DFT results

the gas-phase reaction Ag(dmp) → Ag + dmp (dmp: 3-dimethylaminopropyl) was studied in PBE0-D3(BJ), where its Ag-L bond length in the reactant (L = leaving ligand, bound through C) equals 2.126 angstrom, its Ag-L bond length in the reactant (L = leaving ligand, bound through N) equals 2.732 angstrom, its total Wiberg-Mayer bond order to the leaving ligand equals 0.91, its q_Bader(leaving ligand) in the reactant equals -0.22 e and its electronic dissociation energy to unrelaxed fragments equals 202 kJ mol⁻¹.